DFT results

With r²SCAN+rVV10 with HSE06 band edges, we obtain for CdPSe3/WSeTe bilayer a CBM of the top layer relative to the bottom layer of -0.695 eV.
Calculations on spinel zinc indate in Fd-3m with r2SCAN yield a volume of 13 A^3/atom.
Calculations on AgNbO3/NaNbO3 on NaNbO3(001) with a dielectric-dependent hybrid + spin-orbit coupling yield a VBM of the first layer relative to the second layer of 1.09 eV, a calculated bandgap of the first layer of 2.12 eV and a calculated bandgap of the second layer of 3.53 eV.
Calculations on a tetragonal SnO(001)/cubic CdSe(100) junction with r²SCAN+rVV10 yield a work of interfacial separation of 0.270 J m-2, a shortest distance across the interface of 3.07 angstrom and an interfacial dipole energy of -0.839 eV.
Calculations on AlAs0.1875Sb0.8125/AlSb on In0.25Ga0.75Sb(001) with HSE06 + spin-orbit coupling yield a CBM of the second layer relative to the first layer of 0.187 eV, a VBM of the first layer relative to the second layer of -0.0146 eV, a calculated bandgap of the first layer of 1.28 eV and a calculated bandgap of the second layer of 1.46 eV.
Calculations on a TiO2(110) (P42/mnm)/tetragonal ZrO2(100) junction with r²SCAN+rVV10 yield a work of interfacial separation of 1.29 J m-2, a shortest distance across the interface of 1.74 angstrom and an interfacial dipole energy of 1.62 eV.
Calculations on Fm-3m NiSi2(111) on Fd-3m C(111) with r²SCAN+rVV10 yield a shortest distance across the interface of 1.93 angstrom.
Calculations on a cubic PbTe(110)/monoclinic LaTaO4(100) junction with r²SCAN+rVV10 yield a work of interfacial separation of 0.508 J m-2, a shortest distance across the interface of 2.43 angstrom and an interfacial dipole energy of 0.690 eV.
Calculations on P63/mmc SrCuAs(0001) on P-3m1 BaMg2Bi2(0001) with r²SCAN+rVV10 with HSE06 band edges yield a VBM of the film relative to the substrate of -0.471 eV and a CBM of the film relative to the substrate of -0.517 eV.
Calculations on cubic BN(110) grown on cubic C(111), coincidence cell 3 with r²SCAN+rVV10 with HSE06 band edges yield a VBM of the film relative to the substrate of -1.48 eV and a CBM of the film relative to the substrate of -0.993 eV.
Calculations on R-3m RbSmO2(0001) on C2/m As2Te3(001) with r²SCAN+rVV10 with HSE06 band edges (remark: 4f levels left out) yield a VBM of the film relative to the substrate of -0.175 eV and a CBM of the film relative to the substrate of 4.04 eV.
With r²SCAN+rVV10 with HSE06 band edges, we obtain for rhombohedral MgPdF6(0001) grown on rhombohedral Al2O3(0001), coincidence cell 2 a VBM of the film relative to the substrate of -2.32 eV and a CBM of the film relative to the substrate of -6.28 eV.
With r²SCAN+rVV10 with HSE06 band edges, we obtain for cubic MgAl2O4(110) grown on orthorhombic Bi2S3(100) a VBM of the film relative to the substrate of -1.33 eV and a CBM of the film relative to the substrate of 4.31 eV.
With r2SCAN, we obtain for Zr on AlAs(110) a specific interfacial energy of -0.611 J m-2.
Calculations on Pm-3m ZrRu(100) on Fm-3m Cu(100), fit 3 with r²SCAN+rVV10 yield a work of interfacial separation of 3.50 J m-2, a shortest distance across the interface of 2.38 angstrom and a contact potential difference of -0.700 eV.
Calculations on hexagonal MoS2(0001) grown on tetragonal MnO2(110) with r²SCAN+rVV10 with HSE06 band edges yield a VBM of the film relative to the substrate of 1.11 eV and a CBM of the film relative to the substrate of 0.779 eV.